{"formula": "TaCuCo₄", "sg": "#216", "xc": "PET-OMat-S (machine-learned potential)", "compression modulus [GPa]": 191}
{"formula": "LaScAsTe", "sg": "#160", "xc": "PET-OMat-S (machine-learned potential)", "compression modulus [GPa]": 63}
{"formula": "HgSnSeTe", "sg": "#156", "xc": "PET-OMat-S (machine-learned potential)", "compression modulus [GPa]": 26}
{"formula": "HfPb2GeO8", "sg": "Pmmm", "xc": "PBEsol", "compression modulus [GPa]": 171}
{"formula": "Hf₃MoZr₂C₂N₄", "sg": "#38", "xc": "PET-OMat-S (machine-learned potential)", "compression modulus [GPa]": 247}
{"formula": "TaTi₂Co₉", "sg": "#164", "xc": "PBEsol", "compression modulus [GPa]": 252}
{"formula": "YNiBi", "sg": "#194", "xc": "HSE06", "compression modulus [GPa]": 86}
{"formula": "PInO3", "sg": "Cmc21", "xc": "PBEsol", "compression modulus [GPa]": 73}
{"formula": "BaCa2Mg", "sg": "Fm-3m", "xc": "PET-OMat-S (machine-learned potential)", "compression modulus [GPa]": 18}
{"formula": "Al₃As₂Sb", "sg": "#36", "xc": "PBEsol", "compression modulus [GPa]": 65}
{"formula": "CuAlBi", "sg": "#186", "xc": "PET-OMAD-S (machine-learned potential)", "compression modulus [GPa]": 60}
{"formula": "Ag3Au3TaNbS8", "sg": "C222", "xc": "PBEsol", "compression modulus [GPa]": 35}
{"formula": "Mg₂YPd₃", "sg": "#123", "xc": "PBEsol", "compression modulus [GPa]": 99}
{"formula": "MgCd2SSe2", "sg": "P3m1", "xc": "PBEsol", "compression modulus [GPa]": 73}
{"formula": "V6PtSi", "sg": "Pm-3", "xc": "PBEsol", "compression modulus [GPa]": 225}
{"formula": "Tl₂Ga₂S₃Te", "sg": "#156", "xc": "MACE-MPA-0+D3(BJ) (machine-learned potential)", "compression modulus [GPa]": 30}